First-principles data

1. tetragonal SmCo2B2 in I4/mmm: r2SCAN+rVV10 shear modulus G 108 GPa, Young's modulus of elasticity 264 GPa
2. hexagonal BaAg2Au3 in P6/mmm: r2SCAN shear modulus G 15 GPa, Young's modulus of elasticity 43 GPa